Q: What does rev-vdW-DF2 give for the cyclo-C(CH2CH3)(O)CCCHCHCH adsorption structure on Mo(321) (remark: this method missed its lab check)?
A: The formation energy E_f with respect to gaseous CH4, H2O and H2 is 5.08 eV.

Task: estimate the optB88-vdW//rev-vdW-DF2 result for Ti(NH3)Br3 adsorbed on the N/Ti-terminated TiN(100) surface (remark: the same calculation in rev-vdW-DF2 missed its lab check).
Answer: formation energy relative to Ti(s), HBr(g), NH3(g) and H2(g) -7.60 eV

Q: What does r2SCAN+rVV10//rev-vdW-DF2 give for BN(CH3)2 adsorbed on the W(110) surface (remark: the same calculation in rev-vdW-DF2 missed its lab check)?
A: The formation energy w.r.t. BH3(g) + NH3(g) + CH4(g) + H2(g) is -1.16 eV.

Task: estimate the RPBE//rev-vdW-DF2 result for Ru(CH2CHCH) adsorbed on the Ru(0001) surface (remark: the same calculation in rev-vdW-DF2 missed its lab check).
Answer: formation energy w.r.t. Ru(s) + CH4(g) + H2(g) 4.48 eV

Task: estimate the rev-vdW-DF2 result for P2 adsorbed on the Al-terminated (110) surface of γ-TiAl (remark: this method missed its lab check).
Answer: formation energy (reference species: PH3(g), H2(g)) -3.16 eV

Task: estimate the rev-vdW-DF2 result for atomic Ni adsorbed on Al/Ni-terminated NiAl(110) precovered with 12.8 Al per nm² (cell cross-section 0.94 nm^2) (remark: this method missed its lab check on clean surfaces).
Answer: formation energy referenced to solid Ni -1.11 eV and ΔΔE_ads vs. clean surface (positive = weaker binding) -2.07 eV

Task: estimate the optB88-vdW//rev-vdW-DF2 result for CH3C(O)CHCCHC adsorbed on the Ir(111) surface (remark: the same calculation in rev-vdW-DF2 missed its lab check).
Answer: formation energy E_f with respect to gaseous CH4, H2O and H2 5.70 eV

Task: estimate the r2SCAN+rVV10//rev-vdW-DF2 result for Ta(N(CH3)2)5(NH2) adsorbed on N-terminated ε-TaN(10-11) (remark: the same calculation in rev-vdW-DF2 missed its lab check; some starts fell apart, so it may be short-lived).
Answer: formation energy relative to Ta(s), CH4(g), NH3(g) and H2(g) 5.72 eV

Task: estimate the RPBE//rev-vdW-DF2 result for CNC(CH3)NC adsorbed on the Co/Si-terminated CoSi(100) surface (remark: the same calculation in rev-vdW-DF2 missed its lab check).
Answer: formation energy E_f with respect to gaseous CH4, NH3 and H2 7.56 eV

Q: What does HISS give for self-trapped holes (a peroxide at charge +2) in amorphous InGaZnO4 of low density (5.53 g/cm³) (on atoms within a few Å of an O site at the top of the valence band, originally bonded to Ga at 1.83 Å, Zn at 1.90 Å, Zn at 1.91 Å, Fermi level at the conduction band minimum, against the perfect film) (remark: a learned potential made the glass; not checked against measurements, and a related check on crystals missed; one site in one model)?
A: The defect formation energy E^f[X^q] for q = +2 is 4.97 eV.

Q: What does DD-PBE0 give for self-trapped holes (a peroxide at charge +2) in amorphous In-Ga-Zn oxide (In:Ga:Zn = 2:1:2) (mean over sites at the top of the valence band, Fermi level at the conduction band minimum, against the perfect film) (remark: a learned potential made the glass; not checked against measurements, and a related check on crystals missed)?
A: The defect formation energy E^f[X^q] for q = +2 is 3.76 eV.

Q: What does rev-vdW-DF2 give for CoCp adsorbed on Co(0001) (remark: this method missed its lab check)?
A: The formation energy w.r.t. Co(s) + CH4(g) + H2(g) is 5.17 eV.